Calculated properties

1. initially bare Al(110), after adsorbing 6.7 S per nm², 0.90 nm² cell: r2SCAN+rVV10 (remark: a rebuilt layer, which a real surface needn't reach; from a provisional projection) mean ICOHP in the starting surface of the aluminum–aluminum back bonds that remain intact, surface Al subsequently bonded to 1 added S -2.03 eV, average back-bond ICOHP to Al after surface modification (unbroken bonds, surface Al with 1 added S) -1.81 eV